formula, case, method, remark, ¹⁷O quadrupolar coupling constant C_Q [MHz]
amorphous InGaZnO4 (cooled at 270 K/ps), "O atom (bonded to 1 In and 2 Ga; 3.16 Å from the defect) at interstitial H (charge -1; as a hydroxyl; nearest metals Zn at 2.4 Å, Zn at 2.4 Å, In at 2.5 Å, Ga at 2.6 Å and In at 2.6 Å)", LAK on r2SCAN geometries, "such values missed their lab check; a learned potential made the glass; metals trap two of the electrons, and in HSE06 such forms are almost never as stable as charge +1", 3.10